Computed values

Calculations on a palladium-for-gold substitution (site 2 of 5) in TiAu$_9$ [C2/m, no. 12] (site fraction 1/27) with GAM (remark: doubtful: it includes the strain energy of another functional's geometry) yield a substitution energy of -0.4 eV.

Calculations on a copper-for-zinc substitution in tetragonal spinel ZnV$_2$O$_4$ (site fraction 1/4) with PBEsol (remark: not the ground state; doubtful: the cell isn't fully relaxed) yield a substitution energy of 1.0 eV.

Calculations on a gallium-for-tin substitution in La$_6$Sn$_2$NO [Fm$\bar{3}$m, no. 225] (site fraction 1/8) with r2SCAN (remark: doubtful) yield a substitution energy of 0.9 eV.

With MACE-MPA-0 (machine-learned potential), we obtain for a zinc-for-indium substitution in Pd$_2$InO$_4$ [C2/c, no. 15] (site fraction 1/4) a substitution energy of 1.6 eV.

With r2SCAN+D3(BJ), we obtain for a sulfur-for-selenium substitution (site 1 of 4) in ordered In$_{0.75}$Ga$_{0.25}$Se [P$\bar{6}$m2, no. 187] (site fraction 1/24) a substitution energy of -0.1 eV.

Calculations on a silicon-for-aluminum substitution (site 3 of 4) in ordered Sc$_{0.5}$Al$_{0.5}$N [Pm, no. 6] (site fraction 1/8) with PBEsol yield a substitution energy of 1.3 eV.

With HSE06, we obtain for an iron-for-cobalt substitution (8-fold site) in Co$_5$Si$_3$ [P6$_3$/mcm, no. 193] (site fraction 1/20) (remark: doubtful: the cells may be in different spin or electronic states, so their differences needn't come from the stated change) a substitution energy of 0.5 eV.

With rev-vdW-DF2, we obtain for Hf substituting for Zr (next to 2 In and 10 Zr) in Zr5In [P-62m] (1 in 30) (remark: doubtful: it includes the strain energy of another functional's geometry) a substitution energy of 0.0 eV.

Calculations on Pb substituting for In (site 1 of 2) in Sr9In3O2 [P-3] (1 in 9) with r2SCAN yield a substitution energy of -0.9 eV.

Calculations on a strontium-for-barium substitution in BaSnO$_3$ [Imma, no. 74] (site fraction 1/6) with optB88-vdW (remark: doubtful: it includes the strain energy of another functional's geometry) yield a substitution energy of 0.0 eV.

With PET-MAD-S 1.6 (machine-learned potential), we obtain for In substituting for Ga (site 1 of 4) in Ga6P2As3Sb [Pmm2] (1 in 12) a substitution energy of 0.3 eV.

Calculations on a phosphorus-for-nitrogen substitution (next to 2 Ga and 2 In) in ordered In$_{0.25}$Ga$_{0.75}$N [Pmm2, no. 25] (site fraction 1/16) with HSE06 yield a substitution energy of 1.6 eV.

Calculations on a bismuth-for-sulfur substitution (site 4 of 4) in ordered Cd$_{0.8}$Hg$_{0.2}$S$_{0.8}$Se$_{0.2}$ [P1, no. 1] (site fraction 1/12) with r2SCAN+D3(BJ) yield a substitution energy of 2.6 eV.

Calculations on a niobium-for-titanium substitution in Ti$_2$Ir$_6$B [Fm$\bar{3}$m, no. 225] (site fraction 1/8) with revTPSS (remark: doubtful: it includes the strain energy of another functional's geometry) yield a substitution energy of 0.9 eV.

With SevenNet-0+D3(BJ) (machine-learned potential), we obtain for a chlorine-for-bromine substitution in H$_6$AlO$_4$Br [C2/c, no. 15] (site fraction 1/4) a substitution energy of -0.2 eV.

With LDA, we obtain for a rubidium-for-potassium substitution in KHgC$_2$N$_2$I [Cmcm, no. 63] (site fraction 1/6) (remark: doubtful: it includes the strain energy of another functional's geometry) a substitution energy of -0.1 eV.

With r2SCAN+SOC, we obtain for Al substituting for Si in SrRh2SiGe [Cmme] (1 in 6) (remark: doubtful: it includes the strain energy of another functional's geometry) a substitution energy of 0.3 eV.

Calculations on Al substituting for Cd (next to 2 Se and 2 Te) in MgCd2SeTe2 [Imm2] (1 in 10) with r2SCAN yield a substitution energy of 1.0 eV.

With SevenNet-l3i5 (machine-learned potential), we obtain for a sulfur-for-oxygen substitution (4-fold site) in NaBa$_2$Ta$_3$O$_9$ [P$\bar{3}$m1, no. 164] (site fraction 1/18) a substitution energy of 3.5 eV.

With MS0, we obtain for a titanium-for-vanadium substitution (site 6 of 6) in MgV$_2$O$_4$ [P3m1, no. 156] (site fraction 1/12) a substitution energy of -2.3 eV.

With HSE06, we obtain for a cadmium-for-indium substitution in YScInAl [P4mm, no. 99] (site fraction 1/8) a substitution energy of 0.1 eV.

With r2SCAN, we obtain for an arsenic-for-selenium substitution (site 5 of 5) in ZrSSe [P3m1, no. 156] (site fraction 1/15) (remark: doubtful: it includes the strain energy of another functional's geometry) a substitution energy of 2.4 eV.

With r2SCAN+rVV10, we obtain for Se substituting for O in SrCu2O2 [I41/amd] (1 in 20) (remark: doubtful: it includes the strain energy of another functional's geometry) a substitution energy of 2.6 eV.

Calculations on an oxygen-for-sulfur substitution (site 2 of 3) in In$_6$TeS$_3$Se$_2$ [P3m1, no. 156] (site fraction 1/9) with r2SCAN+D3(BJ) yield a substitution energy of -0.6 eV.